Formula  Symmetry  Method  Remark  Result  experiment
CGe3PbSi2Sn  Pm  DFT-r2SCAN  -  ρ_calc 5.724 g/cc; ⟨d_NN⟩ 2.240 Å; lattice parameter along the a axis 6.891 Å; unit-cell parameter b 3.933 Å; unit-cell parameter c 6.943 Å; conventional-cell β 109.4 °  -
Y4O4TeSe  Cmmm  DFT-PBEsol  -  ρ_calc 5.802 g/cc; ⟨d_NN⟩ 2.437 Å; lattice parameter along the a axis 5.433 Å; unit-cell parameter b 12.14 Å; unit-cell parameter c 5.433 Å; mean bond length at the Te site for 22-fold coordination 3.594 Å  -
ordered Si1.5Ge1.5N4  P-6  DFT-PBEsol  -  ρ_calc 4.323 g/cc; ⟨d_NN⟩ 1.766 Å; lattice parameter along the a axis 7.834 Å; unit-cell parameter c 2.994 Å; mean bond length at the Si site for 4-fold coordination 1.747 Å  -
BiBr9Cs3Sb  P3m1  DFT-PBE  -  ρ_calc 4.137 g/cc; ⟨d_NN⟩ 3.062 Å; lattice parameter along the a axis 8.186 Å; unit-cell parameter c 10.02 Å; mean bond length at the Sb site for 6-fold coordination 2.842 Å; mean bond length at the Bi site for 6-fold coordination 2.888 Å  -
Pt3Si2  Cmcm  DFT-PBE  -  ρ_calc 13.92 g/cc; ⟨d_NN⟩ 2.503 Å; lattice parameter along the a axis 3.298 Å; unit-cell parameter b 12.20 Å; unit-cell parameter c 7.612 Å; mean bond length at the Si site for 7-fold coordination 2.545 Å  -
CoNiO6Ti2  R3  DFT-PBEsol  not the ground state  ρ_calc 5.201 g/cc; ⟨d_NN⟩ 1.902 Å; lattice parameter along the a axis 5.008 Å; unit-cell parameter c 13.64 Å; mean bond length at the Co site for 6-fold coordination 2.058 Å; mean bond length at the Ni site for 6-fold coordination 2.041 Å  -
CdGeS3Se3Sn4  P2/m  DFT-PBEsol  -  ρ_calc 5.839 g/cc; ⟨d_NN⟩ 2.823 Å; lattice parameter along the a axis 7.052 Å; unit-cell parameter b 4.056 Å; unit-cell parameter c 9.872 Å; conventional-cell β 90.66 °  -
Cd3MgO6Zn2  C2  DFT-PBEsol  -  ρ_calc 5.855 g/cc; ⟨d_NN⟩ 2.035 Å; lattice parameter along the a axis 10.91 Å; unit-cell parameter b 4.759 Å; unit-cell parameter c 6.839 Å; conventional-cell β 110.0 °  -
alpha-B2Mo  -  DFT-PBEsol  -  ρ_calc 7.530 g/cc; ⟨d_NN⟩ 1.960 Å; mean bond length at the Mo site for 12-fold coordination 2.394 Å  density = 7.78 g/cm³ (AlB2 type, X-ray density)
CoOs5  R32  DFT-PBEsol  -  ρ_calc 20.95 g/cc; ⟨d_NN⟩ 2.634 Å; lattice parameter along the a axis 4.655 Å; unit-cell parameter c 12.80 Å; mean bond length at the Os site for 12-fold coordination 2.663 Å; mean bond length at the Co site for 12-fold coordination 2.660 Å  -
PbGe3SSeTe2  Pmm2  DFT-PBE  -  ρ_calc 6.106 g/cc; ⟨d_NN⟩ 2.781 Å; lattice parameter along the a axis 4.117 Å; unit-cell parameter b 5.936 Å; unit-cell parameter c 8.805 Å; mean bond length at the Pb site for 6-fold coordination 3.099 Å  -
BaPb2Ti3O9  P3m1  DFT-PBE  -  ρ_calc 7.088 g/cc; ⟨d_NN⟩ 2.022 Å; lattice parameter along the a axis 5.675 Å; unit-cell parameter c 7.049 Å; mean bond length at the Ba site for 12-fold coordination 2.862 Å; mean bond length at the Pb site for 12-fold coordination 2.865 Å  -
K2NaAlP2  Ibam  DFT-PBE  -  ρ_calc 2.042 g/cc; ⟨d_NN⟩ 2.799 Å; lattice parameter along the a axis 6.660 Å; unit-cell parameter b 14.70 Å; unit-cell parameter c 6.316 Å; mean bond length at the P site for 2-fold coordination 2.454 Å  K2NaAlP2 (phase not stated): density = 2.1 g/cm³ (orthorhombic, X-ray density)
ordered In0.5Ga0.5P0.25Sb0.75  C2  DFT-PBE  -  ρ_calc 5.226 g/cc; ⟨d_NN⟩ 2.574 Å; lattice parameter along the a axis 13.85 Å; unit-cell parameter b 6.266 Å; unit-cell parameter c 6.258 Å; conventional-cell β 116.4 °  -
AgCu3OS  R3m  DFT-PBE  -  ρ_calc 5.582 g/cc; ⟨d_NN⟩ 1.973 Å; lattice parameter along the a axis 5.919 Å; unit-cell parameter c 10.19 Å; mean bond length at the Ag site for 2-fold coordination 2.365 Å; mean bond length at the Cu site for 2-fold coordination 1.997 Å  -
MoW2S6  Cm  PBE+D3(BJ)  -  ρ_calc 6.994 g/cc; ⟨d_NN⟩ 2.404 Å; lattice parameter along the a axis 5.467 Å; unit-cell parameter b 9.470 Å; unit-cell parameter c 6.286 Å; conventional-cell β 106.9 °  -
InO3Y  C2/m  DFT-PBE  -  ρ_calc 5.752 g/cc; ⟨d_NN⟩ 2.157 Å; lattice parameter along the a axis 12.29 Å; unit-cell parameter b 3.402 Å; unit-cell parameter c 7.225 Å; conventional-cell β 105.8 °  -
Ni4Pt2GeSi5  Pm  DFT-PBE  -  ρ_calc 8.861 g/cc; ⟨d_NN⟩ 2.368 Å; lattice parameter along the a axis 5.809 Å; unit-cell parameter b 3.368 Å; unit-cell parameter c 8.043 Å; conventional-cell β 93.55 °  -
Al3Ga2InP6  P31m  DFT-PBE  -  ρ_calc 3.327 g/cc; ⟨d_NN⟩ 2.397 Å; lattice parameter along the a axis 6.816 Å; unit-cell parameter c 6.463 Å; mean bond length at the Ga site for 4-fold coordination 2.376 Å; mean bond length at the In site for 4-fold coordination 2.557 Å  -
As3B2In2P  Fmm2  DFT-PBE  -  ρ_calc 5.230 g/cc; ⟨d_NN⟩ 2.234 Å; lattice parameter along the a axis 7.425 Å; unit-cell parameter b 7.515 Å; unit-cell parameter c 11.54 Å; mean bond length at the As site for 2-fold coordination 2.206 Å  -
Ag2Cu2OS  Cmm2  DFT-PBE  -  ρ_calc 5.660 g/cc; ⟨d_NN⟩ 1.987 Å; lattice parameter along the a axis 6.293 Å; unit-cell parameter b 7.709 Å; unit-cell parameter c 4.728 Å; mean bond length at the Ag site for 2-fold coordination 2.251 Å  -
C5Ta3W3  Cm  DFT-PBEsol  -  ρ_calc 15.37 g/cc; ⟨d_NN⟩ 2.142 Å; lattice parameter along the a axis 5.355 Å; unit-cell parameter b 9.288 Å; unit-cell parameter c 5.332 Å; conventional-cell β 109.8 °  -
Ge2N4Si  I-42d  DFT-PBEsol  -  ρ_calc 5.080 g/cc; ⟨d_NN⟩ 1.773 Å; lattice parameter along the a axis 6.735 Å; unit-cell parameter c 6.611 Å; mean bond length at the Ge site for 4-fold coordination 1.850 Å; mean bond length at the Si site for 4-fold coordination 1.743 Å  -
CdMgO6Zn4  R3  DFT-PBEsol  -  ρ_calc 5.498 g/cc; ⟨d_NN⟩ 1.984 Å; lattice parameter along the a axis 5.715 Å; unit-cell parameter c 15.83 Å; mean bond length at the Mg site for 4-fold coordination 1.965 Å; mean bond length at the Cd site for 4-fold coordination 2.165 Å  -
CsRb5O2Br2  I4/mmm  DFT-PBE  -  ρ_calc 3.495 g/cc; ⟨d_NN⟩ 3.038 Å; lattice parameter along the a axis 7.898 Å; unit-cell parameter c 11.46 Å; mean bond length at the Rb site for 2-fold coordination 2.796 Å; mean bond length at the Cs site for 2-fold coordination 2.922 Å  -
ordered In0.5Ga0.5P0.5Sb0.25As0.25  Cm  DFT-PBEsol  -  ρ_calc 5.117 g/cc; ⟨d_NN⟩ 2.475 Å; lattice parameter along the a axis 13.86 Å; unit-cell parameter b 4.143 Å; unit-cell parameter c 7.206 Å; conventional-cell β 100.0 °  -
MoO6S3W2  Cmmm  DFT-PBEsol  -  ρ_calc 4.992 g/cc; ⟨d_NN⟩ 2.008 Å; lattice parameter along the a axis 8.485 Å; unit-cell parameter b 12.41 Å; unit-cell parameter c 4.145 Å; mean bond length at the O site for 2-fold coordination 1.957 Å  -
RbKSeBr3Cl3  R3m  r2SCAN+D3(BJ)  -  ρ_calc 3.458 g/cc; ⟨d_NN⟩ 2.697 Å; lattice parameter along the a axis 7.215 Å; unit-cell parameter c 35.13 Å; mean bond length at the K site for 9-fold coordination 3.548 Å; mean bond length at the Rb site for 9-fold coordination 3.562 Å  -
Ca3LaSn2  P-3m1  DFT-PBE  -  ρ_calc 4.410 g/cc; ⟨d_NN⟩ 3.292 Å; lattice parameter along the a axis 5.443 Å; unit-cell parameter c 7.287 Å; mean bond length at the La site for 11-fold coordination 3.644 Å; mean bond length at the Ca site for 11-fold coordination 3.535 Å  -
CdMn3Te6Zn2  P312  DFT-PBE  not the ground state  ρ_calc 6.481 g/cc; ⟨d_NN⟩ 2.893 Å; lattice parameter along the a axis 7.210 Å; unit-cell parameter c 6.680 Å; mean bond length at the Cd site for 6-fold coordination 3.024 Å; mean bond length at the Zn site for 6-fold coordination 2.949 Å  -
CuGaI4  C2/m  PBE+D3(BJ)  -  ρ_calc 5.805 g/cc; ⟨d_NN⟩ 2.805 Å; lattice parameter along the a axis 13.52 Å; unit-cell parameter b 3.977 Å; unit-cell parameter c 6.915 Å; conventional-cell β 99.44 °  -
ordered Si2.5Ge0.5N4  I-4  DFT-PBEsol  -  ρ_calc 3.905 g/cc; ⟨d_NN⟩ 1.749 Å; lattice parameter along the a axis 6.499 Å; unit-cell parameter c 6.547 Å; mean bond length at the Si site for 4-fold coordination 1.750 Å; mean bond length at the Ge site for 4-fold coordination 1.834 Å  -